Computed values

We ran r²SCAN on the C–Lu complex (CO–LuHf) in monoclinic HfO2 (charge +2, at a 3-fold site of O, C1 symmetry, local vibrational mode: the 2nd highest of 2, mainly a stretch of O-C) (remark: its lab check passed, but had no case like this) and found that its harmonic vibrational frequency shift on substituting ¹³C for the defect's ¹²C is -20.7 cm⁻¹ and its ¹⁶O → ¹⁸O isotope shift of the harmonic frequency for an O atom 1.43 Å from the defect C atom is -13.8 cm⁻¹.
When the Sb–C complex (Sb_Si–C_i) in diamond cubic Si [Fd-3m, no. 227] (charge 0, Cs symmetry, local vibrational mode: the 2nd highest of 3, mainly a stretch of Si-C) is calculated with r²SCAN, the harmonic vibrational frequency shift on substituting ¹³C for the defect's ¹²C is -26.0 cm⁻¹ and the ²⁸Si→³⁰Si isotope shift of the harmonic frequency for one Si atom 1.77 Å from the defect's C is -5.6 cm⁻¹.